First-principles data

1. amorphous-phase InGaZnO4, H atom (neighbours Ga at 1.71 Å (which has 3 O), Ga at 1.75 Å (3 O); nearest O at 2.78 and 2.83 Å) at an O vacancy holding two H (charge +2; as one H on metal and a hydroxyl; the missing O was bonded to 2 Ga and 1 Zn; nearest metals Ga at 1.8 Å, Ga at 1.9 Å, Zn at 2.5 Å, Zn at 3.9 Å and Ga at 3.9 Å): LAK on r2SCAN geometries (remark: such values missed their lab check, which had only other elements; a learned potential made the glass) ²H quadrupole coupling constant C_Q 0.071 MHz, EFG tensor asymmetry 0.24
2. Si, complex of a substitutional As dopant and an O interstitial, energetically preferred configuration in each charge state: DD-r2SCAN relaxation volume at charge +1, Fermi level at the top of the valence band 14.0 Å3, relaxation volume ΔV_rel of the +1 charge state, Fermi energy at the conduction band edge 11.3 Å3, slope of defect formation energy vs. (001) biaxial tensile strain, charge state +1, Fermi level at VBM -110 meV/%, dE_f/dε for uniaxial stress ∥ [110] (ε > 0 in tension, q = +1, E_F = E_VBM, min. over orientations) -106 meV/%, upper limit over orientations of the formation energy vs. tensile strain slope, uniaxial stress along [110], charge +1, Fermi energy at the valence band edge 3 meV/%
3. orthorhombic Ca4Ni4Ge3 in Cmcm, structure optimized with r2SCAN, axes chosen so that c > b > a: r2SCAN + Boltzmann transport with a constant mean free path (remark: not checked against measurements) transverse orbital magnetoresistance Δρ/ρ at Bλ = 100 T nm (averaged over three axes) 4.0 %, transverse orbital magnetoresistance Δρ/ρ at Bλ = 1000 T nm (averaged over three axes) 80 %, longitudinal Lorentz-force magnetoresistance Δρ/ρ_0 (three-axis mean, B × mean free path = 100 T nm) 3.1 %, longitudinal Lorentz-force magnetoresistance Δρ/ρ_0 (three-axis mean, B × mean free path = 1000 T nm) 36 %
4. OH-terminated amorphous SiO2 (4.1 OH nm⁻²), reaction [C4H10O2Si]H* + RuO4 → [C4H10O2Si]ORuO2(OH)* at a full inhibitor layer of butyltrihydroxysilane (bound by Si(nBu)(OH)3 + H* → SiC4H11O2* + H2O; 2.8 per nm²), less one molecule per cell,, 1.45 nm² surface unit cell, gas-phase pressure of 10 Pa: transition-state theory on rev-vdW-DF2//r2SCAN+rVV10 (remark: not checked against measurements; an unconfirmed saddle; one patch of a glass that a learned potential made; the slab has a lower form; with estimated vibrations) log10(r_net / s⁻¹) per site at 150 °C, competing reactions neglected -6.4, log10(r_net / s⁻¹) per site at 250 °C, competing reactions neglected -5.2, log10(r_net / s⁻¹) per site at 350 °C, competing reactions neglected -4.4
5. pristine Ru(0001), reaction Hf(NMe2)4 → C8H23HfN4* + H* (by C-H scission; Hf(NMe2)4 = tetrakis(dimethylamido)hafnium) at a full inhibitor layer of ethanol (bound by EtOH → C2H5O* + ½ H2; 5.7 per nm²), less one molecule per cell,, 1.57 nm² surface unit cell, gas-phase pressure of 10 Pa: transition-state theory on rev-vdW-DF2//r2SCAN+rVV10 (remark: not checked against measurements; an unconfirmed saddle; assumes that the H is carried off; the inhibitors move aside, over an unknown barrier; with estimated vibrations) log10(r_net / s⁻¹) per site at 150 °C, competing reactions neglected -9.3, log10(r_net / s⁻¹) per site at 250 °C, competing reactions neglected -8.8, log10(r_net / s⁻¹) per site at 350 °C, competing reactions neglected -8.5
6. TaCl5/hydroxylated m-HfO2(-111), OH density 2.3 nm⁻² terminal and 2.3 nm⁻² bridging, molecular adsorption, coverage 0.76 nm⁻²: HSE06-D3//r2SCAN+rVV10 (remark: not checked against measurements; a bond of the surface opens) adsorption energy E_ads (negative = exothermic) -3.30 eV